DFT results

formula & symmetry & theory & result & measured \\
\hline
Sr$_3$In$_2$P$_4$ & Pnnm & r2SCAN+rVV10 & density 4.27 g/cm³; energy above competing phases -12 meV/atom; cohesive energy 3.84 eV/atom & density 4.28 g/cm³ (orthorhombic, X-ray density) \\
NdP3O9 & C2221 & r2SCAN+rVV10 & density 3.66 g/cm³; energy above competing phases -5 meV/atom & - \\
FeB-type MnB & Pnma & DFT-r2SCAN & density 6.55 g/cm³; energy above competing phases -80 meV/atom; cohesive energy 5.16 eV/atom; states at Fermi level 0.20 per eV per atom & density 6.2 g/cm³ (288 K) \\
KAgSn$_3$ & I4mm & DFT-r2SCAN & density 5.81 g/cm³; energy above competing phases 11 meV/atom; cohesive energy 2.84 eV/atom; states at Fermi level 0.35 per eV per atom & - \\
Ni$_2$TiSi & Fm$\bar{3}$m & DFT-r2SCAN & density 6.78 g/cm³; energy above competing phases 109 meV/atom; cohesive energy 5.30 eV/atom; states at Fermi level 0.54 per eV per atom & - \\
DyNi2B2 & C2/c & DFT-r2SCAN & density 8.39 g/cm³; energy above competing phases -27 meV/atom; states at Fermi level 0.44 per eV per atom & - \\
TiTc$_2$Sb & Fm$\bar{3}$m & r2SCAN+rVV10 & density 9.79 g/cm³; energy above competing phases -70 meV/atom; cohesive energy 5.68 eV/atom; states at Fermi level 0.50 per eV per atom & - \\
Zn$_3$GaO$_4$ & I$\bar{4}$2m & DFT-r2SCAN & density 5.62 g/cm³; energy above competing phases 131 meV/atom; cohesive energy 3.86 eV/atom; states at Fermi level 0.10 per eV per atom & - \\
Cu$_3$ZnV$_4$O$_{14}$ & P1 & r2SCAN+U & density 3.88 g/cm³; energy above competing phases 2 meV/atom & - \\
Sr$_2$Ca$_3$Bi$_4$ & P2$_1$/c & r2SCAN+rVV10 & density 6.22 g/cm³; energy above competing phases -16 meV/atom; cohesive energy 3.37 eV/atom & - \\
Zn2TeO5 & P21 & DFT-r2SCAN & density 6.12 g/cm³; energy above competing phases 71 meV/atom; cohesive energy 3.75 eV/atom & - \\
NaInTe$_2$ & I4/mcm & DFT-r2SCAN & density 5.13 g/cm³; energy above competing phases 7 meV/atom; cohesive energy 2.75 eV/atom & - \\
In$_4$Se$_3$ & Pnnm & DFT-r2SCAN & density 5.78 g/cm³; energy above competing phases 17 meV/atom; cohesive energy 3.02 eV/atom & - \\
RbHfF$_5$ & P2$_1$/c & r2SCAN+rVV10 & density 5.83 g/cm³; energy above competing phases -22 meV/atom; cohesive energy 5.61 eV/atom & - \\
Ta2Mo & P4/nmm & DFT-r2SCAN & density 14.80 g/cm³; energy above competing phases 73 meV/atom; cohesive energy 7.22 eV/atom; states at Fermi level 0.82 per eV per atom & - \\
stannite-type Cu$_2$CdSnS$_4$ & - & r2SCAN+rVV10 & density 4.83 g/cm³; energy above competing phases 7 meV/atom; cohesive energy 3.70 eV/atom & density 4.77 g/cm³ (tetragonal, calculated from X-ray cell) \\